Computed values

We ran PBE on LaLuAl2O6 (space group I-42m) (+2% (001) biaxial strain) and found that its electron effective mass is 0.78 m_e. When Co2SiGe (space group P4/mmm) is calculated with PBEsol, the average volume per atom is 11.3 Å3/atom.